DFT results

tetragonal BaTiO3 (P4mm), Rh on Ti's site; DD-RSH-CAM (remark: the perfect host is probably unstable at 0 K; the carriers may be the host's own; a charge may not be stable; a further charge may be stable); highest stable charge state: 3 e
S on Sn's site in free-standing monolayer SnS (puckered); dielectric-dependent range-separated hybrid r2SCAN; most positive stable charge state: 2 e; most negative thermodynamically stable charge: -2 e
trigonal tellurium, Zn at an interstitial site (Zn_i); r2SCAN+rVV10 with HSE06 band edges (remark: a lower state may be missing; a further charge may be stable; this method missed its lab check); highest stable charge state: 2 e; minimum stable charge q_min: 0.00 e
Ta3N5 (Cmcm), interstitial Li; r2SCAN with HSE06 band edges (remark: a lower state may be missing); highest stable charge state: 1 e; minimum stable charge q_min: 0.00 e